Calculated properties

orthorhombic NdRe₄Si₂ in Cmmm | PBEsol, Reuss's bound at 300 K | PBEsol-calculated K_Reuss at 300 K: 183 GPa
trigonal Na₂SrHgSb₂ in P3m1 | PBEsol, Reuss's bound at 300 K | PBEsol-calculated K_Reuss at 300 K: 30.1 GPa
orthorhombic ZnPd₂AuO₆ in Cmmm | PBEsol, Reuss's bound at 300 K | PBEsol-calculated K_Reuss at 300 K: 183 GPa
rhombohedral Tb₂GeTe in R3̄m | PBEsol, Reuss's bound at 300 K | PBEsol-calculated K_Reuss at 300 K: 64.5 GPa
hexagonal ZrMoP in P6̄2m | PBEsol, Reuss's bound at 300 K | PBEsol-calculated K_Reuss at 300 K: 207.6 GPa
YBe4Al4P8 in P-3m1 | PBEsol, Reuss's bound at 300 K | PBEsol-calculated K_Reuss at 300 K: 85.3 GPa
cubic KBa₇ in Im3̄m | PBEsol, Reuss's bound at 300 K | PBEsol-calculated K_Reuss at 300 K: 7.9 GPa
LiFe3NiP12 in R-3 | PBEsol, Reuss's bound at 300 K | PBEsol-calculated K_Reuss at 300 K: 153.9 GPa
orthorhombic LaRuB₄ in Cmmm | PBEsol, Reuss's bound at 300 K | PBEsol-calculated K_Reuss at 300 K: 203.7 GPa
orthorhombic TaPtSi in Pnma | PBEsol, Reuss's bound at 300 K | PBEsol-calculated K_Reuss at 300 K: 233.6 GPa
Tb3InN in Pm-3m | PBEsol, Reuss's bound at 300 K | PBEsol-calculated K_Reuss at 300 K: 91.8 GPa
tetragonal HfGeTe in P4/nmm | PBEsol, Reuss's bound at 300 K | PBEsol-calculated K_Reuss at 300 K: 99.6 GPa